Calculated properties

| crystal | case | theory | remark | energy of the 0/-1 charge transition level above the valence-band maximum of silicon [eV] |
|---|---|---|---|---|
| interstitially incorporated H close to where the SiO2 film meets the Si(001) substrate in model 2 | amorphous SiO2 layer, 5.3 Å away from interface 1, bonded to 1 oxygen when the charge is +1 and to 1 silicon when it is -1 | TASK | one site in one model; a metastable level in HSE06; its depth differs with its charge; the same calculation in HSE06 missed its lab check | 0.23 |